First-principles data

Compound & Space group & System & Theory & Result \\
\hline
tetragonal Nb4 Pt3 Rh1 & P4/mmm, #123 & - & DFT-r2SCAN & density of states within about 0.2 eV of the Fermi level 0.670 states/eV per atom \\
trigonal Al1 Ga3 P1 Sb3 & P3m1, #156 & - & BEEF-vdW & density of states within about 0.2 eV of the Fermi level 0.023 states/eV per atom \\
hexagonal C1 Mo2 Si1 & P-6m2, #187 & (11-20) surface, thickness t = 8.9 Å & DFT-PBEsol & density of states within about 0.2 eV of the Fermi level 0.535 states/eV per atom \\
orthorhombic Mo1 V3 & Cmcm, #63 & (110) surface, thickness t = 14.6 Å & HSEsol & density of states within about 0.2 eV of the Fermi level 0.903 states/eV per atom \\
tetragonal Fe5 Hf4 Zr1 & P4/mmm, #123 & - & DFT-PBEsol & density of states within about 0.2 eV of the Fermi level 0.495 states/eV per atom \\
monoclinic Co1 Se4 Ti2 & C2/m, #12 & - & optB88-vdW & density of states within about 0.2 eV of the Fermi level 0.620 states/eV per atom; spin polarisation near the Fermi level -13.21 %; largest spin moment on one atom 0.340 μB \\
orthorhombic Hf2 Ir1 Pd1 & Cmcm, #63 & - & optB88-vdW & density of states within about 0.2 eV of the Fermi level 0.683 states/eV per atom \\
CaPtAl2 & R3m & - & DFT-PBEsol & density of states within about 0.2 eV of the Fermi level 0.408 states/eV per atom; mean Fermi velocity 6.918 10⁵ m/s; shear modulus (Hill average) 42.99 GPa; Young's modulus (Hill average) 107.1 GPa; elastic constant C11 178.4 GPa; elastic constant C12 68.23 GPa \\